DFT results

We ran optB88-vdW//r²SCAN+rVV10 on the reaction [C4H10O3P]H* + Hf(NMe2)4 → [C4H10O3P]Hf(NMe2)3* + HNMe2 (Hf(NMe2)4 = tetrakis(dimethylamido)hafnium) at a full inhibitor layer of butylphosphonic acid (bound by BuPO3H2 + OH* → PC4H10O3* + H2O; 4.5 per nm²) on hydroxylated m-ZrO<sub>2</sub>(-111) with 4.5 bridging OH/nm² (cell footprint 1.33 nm²) (remark: not checked against measurements; a product has no bond to the surface, and might desorb; other bonds change too; the reference layer relaxed to a lower form) and found that its adsorbed-product state energy with respect to the isolated reactants is -1.89 eV.